Task: estimate the PET-OMAD-S (machine-learned potential) result for CdP2 [Pna21].
Answer: ΔE_f -0.1 eV/atom

Task: estimate the PET-OMAD-S (machine-learned potential) result for SrMgNH [R3m].
Answer: ΔE_f -0.6 eV/atom

Task: estimate the MS2 result for AlOY3 [Pm-3m, no. 221].
Answer: ΔE_f -1.5 eV/atom

Q: What does r2SCAN+SOC give for C5Nb2Si2Ti [R3m, no. 160]?
A: The ΔE_f is -0.1 eV/atom.

Task: estimate the DFT (r2SCAN) result for As2OSr4 [I4mm, no. 107].
Answer: ΔE_f -1.9 eV/atom

Q: What does vdW-DF2 give for Ruddlesden-Popper Cd2Cl7Rb3?
A: The ΔE_f is -1.8 eV/atom.

Task: estimate the DFT (r2SCAN) result for CdHgSSe [P3m1, no. 156].
Answer: ΔE_f -0.5 eV/atom

Q: What does r2SCAN+rVV10 give for CoNbPd [Imm2, no. 44]?
A: The ΔE_f is -0.1 eV/atom.